Calculated properties

Formula, Symmetry, System, Functional, Remark, Result
"InGaZnO4 (amorphous, 6.9 surface OH per nm²)", -, "N atom (in C6H16HfN2; bonded to 2 C and Hf) of the adsorbed product of the step O-H* + O-Hf(NEtMe)3* → (O)2Hf(NEtMe)2* + HNEtMe (earlier: Hf(NEtMe)4 binds at O-H and loses NEtMe as HNEtMe), adsorbed at a surface density of 0.86 × 10¹⁴ per cm²", PBEsol ΔSCF on r2SCAN+rVV10 geometries, "not checked against measurements; one small patch, and a learned potential made the glass; the surface is metastable, as it has a lower form; the product may have lower forms", XPS chemical shift of N 1s referenced to N bonded to 2 C and one Hf in TEMAHf vapor 0.03 eV
SiC, "F-43m, #216", "substitutional W on the Si site at the Si-core 90° Shockley partial, Burgers vector 1/6⟨112⟩, line along ⟨110⟩, glide plane (111), core structure: glide set, with the double-period reconstruction, one defect per 12.3 Å of line", HSE06 on r2SCAN geometries, the same calculation in r2SCAN missed its lab check in Si, "E_b to the dislocation (E_b > 0 attractive), E_F − E_VBM = 0.64 eV 0.65 eV; E_b to the dislocation (E_b > 0 attractive), E_F − E_VBM = 2.23 eV 1.25 eV"
α-cristobalite SiO2(101) surface with 4.9 single silanol groups per nm², -, "band of the Hf-O stretch of O bonded to C and Hf (mixed with the Hf-C stretch of CH3 bonded to Hf; one mode per cell) at the reacting site after the step O-H* + Hf(MeCp)2Me(OMe) → O-Hf(MeCp)Me(OMe)* + MeCpH, 1.6 nm² supercell", r2SCAN+rVV10, the product may have lower forms, average length of the stretching bonds 1.949 Å; Cartesian spring constant between the bonded atoms along the internuclear axis 19.6 eV/Å²; band composition (share of the assigned motion) 61 %
fluorinated (-111) surface of monoclinic HfO2 with 18.3 fluorine atoms per square nanometer, -, "recoil ejection of O from the surface, O recoil perpendicular to and away from the surface, site 2.94 Å below the outermost atom, 4 O–Hf surface bonds, cell area 1.31 nm², 0 K", PBEsol on r2SCAN geometries, not checked against measurements, unrelaxed removal energy of neutral O (all atoms fixed) 9.84 eV
Ge-Ge bond scission of the Ge model cluster GeH(OH)2-GeH3 by HF in the presence of H3O⁺ in water, -, "associative mechanism, 3 additional explicit waters, preformed etchant complex at 1 mol/L", ωB97M-V/C-PCM//B3LYP-D4, this method missed its lab check, "relative Gibbs energy of the pre-reactive complex (25 °C, separated reactants as zero) 7.9 kJ/mol; Gibbs free energy of the first intermediate (adduct) relative to the separated reactants at 25 °C 76.9 kJ/mol; G_rel of the second TS (Ge–Ge bond rupture, 25 °C, zero at the isolated reactants) 177.4 kJ/mol; G(INT2) − G(separated reactants) at 25 °C (bond broken, new group on the center) 176.1 kJ/mol; ΔG(TS3, 2 H transfers) vs. separated reactants at 25 °C 169.0 kJ/mol; product-complex free energy at 25 °C, referenced to the free reactants 9.9 kJ/mol"
"WS2, 6 layers, AbA/CaC/BcB/CaC/AbA/BcB stacking", -, "registry given bottom first, anions in caps", optB86b-vdW, not checked against measurements, van der Waals gap between the facing atomic planes of layers 1 and 2 from the bottom 3.067 Å; van der Waals gap between the facing atomic planes of layers 2 and 3 from the bottom 3.065 Å; van der Waals gap between the facing atomic planes of layers 3 and 4 from the bottom 3.065 Å; van der Waals gap between the facing atomic planes of layers 4 and 5 from the bottom 3.065 Å; van der Waals gap between the facing atomic planes of layers 5 and 6 from the bottom 3.067 Å
"beryllium- and hafnium-codoped wurtzite AlN, with 8.33% and 8.33% of cation sites occupied, respectively", -, "unstressed, one Al40Be4Hf4N48 SQS, +P to −P along the lowest unconstrained path located, 48 f.u. switched", r2SCAN+rVV10, -, average volume per cation in the transition-state structure 21.48 Å3; axial ratio c/a at the transition state 1.606; theoretical E_gap (at the transition state) 2.61 eV
a single Ti adatom on Cu(111) under 3% of biaxial tension, -, -, transition-state theory on r2SCAN+rVV10, "not checked against measurements; only a scale, as the barrier is under 3 kT", Γ_hop per path in the easiest direction at 25 °C 1.2e+12 s⁻¹; Γ_hop per path in the easiest direction at 100 °C 1.3e+12 s⁻¹; Γ_hop per path in the easiest direction at 250 °C 1.4e+12 s⁻¹; Γ_hop per path in the easiest direction at 400 °C 1.5e+12 s⁻¹
aqueous cleavage of the Si-N bond of Si(OSiH3)(NH2)2-NHSiH3 (a cluster model of silicon oxynitride) by HO2⁻ (keeping its O-O bond), -, "associative pathway, 3 additional explicit waters, etchant concentration 1 mol/L", LC-ωPBE-D3(BJ)/SMD//B3LYP-D4, this method missed its lab check; ωB97M-V's Si-N barriers are far below those from measured etch rates, largest free energy barrier at 25 °C measured from the reactants or any preceding minimum 50.8 kJ/mol; log10 of the Eyring rate constant per bond (s⁻¹) at 25 °C and 1 M etchant 3.9
hafnon (HfSiO4), -, "Ti diffusing interstitially, path: the lowest for long-range travel along one line, charge +4", DFT-HSE06, depends on the cell's size; not checked against measurements, activation barrier for hopping 1.13 eV
H_O (one H on an O site) in amorphous In-Ga-Zn oxide with In:Ga:Zn = 2:1:2, -, -, DFT-r2SCAN, a learned potential made the glass; not checked against measurements; in r2SCAN it would probably ionise first at some sites, "standard deviation across sites of the minimum activation energy for a single hop of H from a metal to a hydroxyl, in the +1 charge state 0.23 eV"
thermal ALD cycle Ir(CH2CHCH2)3 / purge / CH3OH / purge for Ir on Ir(100), -, "doses: 10 Pa for 2 s then 100 Pa for 10 s, with 5 s purges", a mean-field microkinetic model on RPBE//rev-vdW-DF2 (worse than guessing on published processes), "this model missed its lab check; the model has no sink for the precursor's carbon, so any that stays limits growth; no growth of Ir, with solid C favoured; that may be false, as this functional puts deposition too far uphill", net areal density of Ir atoms added per cycle at 400 °C 0.00 atoms/nm²
Ge dangling bond (backed by two Si and one Ge) with added OH near the interface of SiO2 on relaxed Si0.75Ge0.25(001), -, "depth in Si0.75Ge0.25 = 0.9 Å, relative to interface 1", DFT-r2SCAN, "one site in one model; a lower electronic state wasn't relaxed; the site was built around H, so may be tight; a lower structure may be missing; the passivant also bonds to other atoms; its rebonding leaves an atom further out short of a bond; not checked against measurements", E_b (positive if bound) relative to an isolated OH radical at fixed charge +1 3.74 eV
atomic N adsorbed on Ru(0001) precovered with 9.8 CO per nm², -, 1.02 nm² cell, rev-vdW-DF2, this method missed its lab check on clean surfaces, formation energy relative to NH3(g) and H2(g) 0.21 eV; coverage-induced change in adsorption energy from the clean surface (positive if weaker) 0.58 eV
reaction MoCp(CO)2(NO)* + O* → Mo(CO)2(NO)* + cyclo[CH(O)CHCHCHCH]* on Mo(110) precovered with 11.4 O per nm², -, 1.75 nm² surface supercell, r2SCAN+rVV10//rev-vdW-DF2, "the same calculation in rev-vdW-DF2 missed its lab check on clean surfaces' barriers; the layer rearranges into a higher form than its reference, and a lower one may exist; the layer rearranges into a lower form than its reference; the layer has a lower arrangement that the search missed; the path's real top is probably higher; only an estimate, as no saddle converged", ΔE‡ from the separately adsorbed reactants 4.45 eV
ZnS, F-43m, "Cl on S's site at the S core of the 30° Shockley partial, Burgers vector 1/6⟨112⟩, line along ⟨110⟩, glide plane (111), core structure: glide set, unreconstructed, one defect per 15.2 Å of line", dielectric-dependent r2SCAN hybrid on r2SCAN geometries, "the same calculation in r2SCAN missed its lab check in Si; includes the potential of a charged line, which depends on the cell", "E_b to the dislocation (q = +1, E_b > 0 attractive) 1.46 eV"
an As vacancy near the interface of Al2O3 on In0.5Ga0.5As(110), -, "9.1 Å into the In0.5Ga0.5As from interface 2, the lower (110) face of In0.5Ga0.5As against Al2O3, at a site bonded to 2 Ga + 2 In", TASK, one site in one model; the same calculation in HSE06 missed its lab check, effective Hubbard correlation energy U of the defect at charge +2 -0.57 eV; effective Hubbard correlation energy U of the defect at charge +1 1.57 eV; effective Hubbard correlation energy U of the defect at charge 0 -0.21 eV; effective Hubbard correlation energy U of the defect at charge -1 0.71 eV
β-Si3N4, -, "Ir interstitial, charge 0, spin 1/2, about C1 symmetry, nucleus: N with 3 Si at 1.73 to 1.74 Å, 3.18 Å from the atom with the most spin", DFT-HSE06, -, net p-electron spin within the atom's projector augmented-wave sphere 0.006 electrons
first intermediate in Si–O bond rupture by aqueous OH⁻ attack on a Si(OH)F2–OSiH3 cluster representing SiO2, -, "4 further explicit waters, etchant at 1 mol/L, associative path; at this point: adduct", ωB97M-V/SMD//B3LYP-D4, -, Wiberg bond order between the central Si and the leaving O 0.67; intrinsic atomic orbital (IAO) charge on the Si center 1.96 e; leaving-oxygen IAO charge -1.03 e
amorphous Ga-Zn oxide (Ga:Zn = 5:1), -, "O atom (bonded to 2 Ga and 1 Zn at 1.83 to 2.11 Å), defect-free, quenched sample 3", DFT-r2SCAN, such values missed their lab check; a learned potential made the glass, C_Q(¹⁷O) 4.68 MHz; EFG asymmetry parameter η 0.86
amorphous ZrF4 (a-ZrF4), -, "reaction Zr(NMe2)4* → Zr vacancy + Zr(NMe2)4(g) at a top Zr atom (originally bonded to 6 F), surface unit cell of 1.39 nm²", RPBE//r2SCAN+rVV10, not checked against measurements; a state may be metastable; one site of one small amorphous model, E_des(etch product) 0.44 eV
zinc selenide (ZnSe), "F-43m, #216", "sheared along [11-2] on (111), cell otherwise free to relax", DFT-r2SCAN, -, volume strain ε_V under 42% applied shear strain -5.1 %; volume strain ε_V under 45.5% applied shear strain -5.9 %; volume strain ε_V under 49% applied shear strain -6.6 %; volume strain ε_V under 52.5% applied shear strain -7.5 %; volume strain ε_V under 56% applied shear strain -8.4 %; volume strain ε_V under 59.5% applied shear strain -9.4 %
amorphous InGaZnO_x (In/Ga/Zn molar ratio 5/1/3), -, "In atom (bonded to 6 O and 1 H; to 5 O without the defect; 1.92 Å from the defect) at an O vacancy holding one H (charge +1; as H on metal; the missing O was bonded to 2 In and 2 Zn; nearest metals In at 1.9 Å, Zn at 2.0 Å, Zn at 2.4 Å, In at 2.6 Å and Ga at 3.5 Å)", LAK on r2SCAN geometries, "such values missed their lab check, which had only other elements; a learned potential made the glass", ¹¹⁵In nuclear quadrupole coupling constant (C_Q) -162 MHz
La2Si2O7 in non-crystalline form, -, "reaction La-O + H2 → La-H + H-O of one molecule with one La-O bond, one site selected for a low-lying transition state and product, d(La–O) = 2.36 Å, ∠La–O–La = 109° and 110° involving this bond, attacked La with 7 O neighbors, leaving O with 3 La", r2SCAN on r2SCAN+rVV10 geometries, "barely checked against measurements; a learned potential made the glass; probably about 0.2 eV too low, to judge by coupled cluster on molecules; the search is unsure in glasses with a metal; includes the molecule's move from another atom, where it may react more easily; the attacked bond doesn't fully break", E_act with respect to the molecule's most favorable state next to the bond 0.34 eV